Computed values

a single Rh adatom at an A step (with a square microfacet) of Zn(0001) by r2SCAN+rVV10 (remark: the adatom is metastable, as it's lower once it enters or rearranges the surface; the adatom is partly embedded, or the surface buckles under it) -> distance to the nearest Zn atom (at the step's foot) 2.31 Å, Bader charge (at the step's foot) -0.63 e, magnitude of its Hirshfeld spin moment (at the step's foot) 0.00 μB